{"formula": "clean NiSi(010) (Pnma setting, b the shortest axis)", "case": "surface Si atom (bonded to 4 Ni and Si, and to F of the adsorbate; 0.1 Å above the adsorbate-free surface's top heavy atom; one of 2 alike) beside reacted MoF6 (split into F4Mo (on Ni and Si) and 2 × F (on Si)), coverage 0.89 per nm²", "xc": "r2SCAN+rVV10", "remark": "the thin slab distorts; the surface is metastable, as it has a lower form; other products may be lower", "shortest Si–Ni bond length [angstrom]": 2.30, "distance from Si to its farthest bonded Ni neighbor [angstrom]": 2.42, "d(Si–Si) [angstrom]": 2.47, "Si–F bond length to the adsorbate [angstrom]": 1.60}